1. diamond (carbon), vanadium on a lattice site, net charge +1, off-centre V in the optimised geometry: DFT-HSE06 (remark: from a small supercell, whose images affect the defect strongly) on-site force constant of V along the softest direction 26.0 eV/Å², on-site IFC of V (intermediate axis) 61.2 eV/Å², V self-force constant along the stiffest principal axis 61.2 eV/Å²